Simulation summary

r²SCAN+rVV10 run on orthorhombic CrTeI (space group Pmmn) finished: worst-axis resistivity scaling figure of merit ρ_0 × λ = 869 ×10⁻¹⁶ Ω m², spin polarization of the current = 51 %
HSE06 hybrid DFT run on AgS2Cl (space group C2/m) finished: computed energy band gap = 0.88 eV
r2SCAN meta-GGA run on orthorhombic Hf6Fe5Ga (space group Immm) finished: electric field gradient V_zz at Ga = -0.76 ×10²¹ V/m², asymmetry parameter η of the Ga EFG tensor = 0.25, abs(C_Q) for Ga = 3.16 MHz, highest-frequency Ga NQR line = 1.60 MHz
r2SCAN meta-GGA run on TiAuGa (space group P63/mmc) finished: DOS(E_F) = 0.55 per eV per atom
r2SCAN meta-GGA run on monoclinic Ti2Ni3Cu2 (space group C2/m) finished: average Bader charge of Ti = 1.40 e, average Bader charge of Ni = -0.55 e, average Bader charge of Cu = -0.57 e
r2SCAN meta-GGA run on monoclinic La4RuSn2 (space group C2/m) finished: volume-specific absorption cross-section σ_abs/V of a small sphere in H₂O (400–700 nm) = 14 μm²/μm³, volume-specific absorption cross-section σ_abs/V of a small sphere in H₂O (700–1350 nm) = 4.9 μm²/μm³
r²SCAN+rVV10 run on C22H38Cl2O8P2Pt (space group P-1) finished: Bader volume averaged over Pt sites = 25.5 Å^3, Bader volume averaged over H sites = 6.6 Å^3, Bader volume averaged over C sites = 7.8 Å^3, Bader volume averaged over P sites = 9.8 Å^3, Bader volume averaged over O sites = 13.4 Å^3, Bader volume averaged over Cl sites = 29.1 Å^3
r2SCAN meta-GGA run on CuMgF5 (space group C2/c) finished: C44 = 12.9 GPa, C55 = 71.6 GPa, C66 = 19.9 GPa, C15 = 55.2 GPa, C25 = -17.5 GPa, C35 = -14.8 GPa
r2SCAN meta-GGA run on monoclinic Na3Sr2RuO6 (space group C2/m) finished: energy separation to the next valence band of the same spin = 0.02 eV
r²SCAN shifted to the HSE06 gap run on MgTa2(P2O7)3 (space group P21/c) finished: direct absorption onset at α = 1 μm⁻¹ = 5.42 eV, computed offset of the absorption onset above the band gap = 0.11 eV, direct absorption onset at α = 10 μm⁻¹ = 5.57 eV, direct absorption coefficient at 589 nm = 0.00 per μm, ideal solar cell efficiency η (thickness L = 0.5 μm, direct absorption) = 0.0 %
r2SCAN meta-GGA run on tetragonal Sc5Ni2Pd (space group I4/mcm) finished: lightness in the CIE L*a*b* color space = 76, colour parameter a* = 2, CIE 1976 b* coordinate = 2, CIELAB chroma C* = 3
r²SCAN+rVV10 run on monoclinic ordered La2AsTe0.5Se0.5 (space group P2/m) finished: C44 = 56.7 GPa, C55 = 56.9 GPa, C66 = 41.5 GPa, C15 = -23.9 GPa, C25 = 23.5 GPa, C35 = 0.2 GPa
r2SCAN meta-GGA run on monoclinic Zr2CoGe2 (space group C2/m) finished: germanium 4p occupation number per atom = 3.0, E_F-referenced center of mass of the occupied Ge 4p partial DOS = -3.58 eV
r2SCAN meta-GGA run on Ti4ON3 (space group Pm-3m) finished: free-carrier plasma frequency = 7.50 eV, v_F,rms = 6.56 ×10⁵ m/s, product of resistivity and mean free path = 5.83 ×10⁻¹⁶ Ω m²
r²SCAN+rVV10 run on rhombohedral AuRhTe2 (space group R-3m) finished: nearest-neighbour Au–Te distance = 2.58 Å, nearest-neighbour Rh–Te distance = 2.64 Å
r2SCAN meta-GGA run on orthorhombic CaAlB14 (space group Imma) finished: B–B nearest-neighbor distance = 1.75 Å, nearest-neighbour Al–B distance = 2.10 Å, nearest-neighbour Ca–B distance = 2.51 Å
r2SCAN meta-GGA run on NbAuZnGa (space group Pmmm) finished: bulk modulus B_0 = 152 GPa
r2SCAN meta-GGA run on ScAg4Sn (space group P6/mmm) finished: lightness in the CIE L*a*b* color space = 80, colour parameter a* = -2, CIE 1976 b* coordinate = 6, CIELAB chroma C* = 6
HSE06 hybrid DFT run on monoclinic Tl2NiSnO6 (space group C2) finished: computed energy band gap = 1.09 eV
r2SCAN meta-GGA run on La3ScP5 (space group P63/mcm) finished: formation enthalpy = -1.44 eV per atom
r2SCAN meta-GGA run on YMgCu (space group P-62m) finished: DOS(E_F) = 0.77 per eV per atom
r2SCAN meta-GGA run on tetragonal CaNi4Al8 (space group I4/mmm) finished: interband ε_2 at 0.5 eV = 78, interband ε_2 at 0.75 eV = 49, interband ε_2 at 1 eV = 41, interband ε_2 at 1.25 eV = 35, interband ε_2 at 1.5 eV = 19, interband ε_2 at 2 eV = 13
r2SCAN meta-GGA run on monoclinic Sr3Cu2Ge4 (space group C2/m) finished: average Bader charge of Sr = 1.39 e, average Bader charge of Cu = -0.43 e, average Bader charge of Ge = -0.83 e
r2SCAN meta-GGA run on tetragonal CsCuF4 (space group I4/mcm) finished: formation enthalpy = -2.14 eV per atom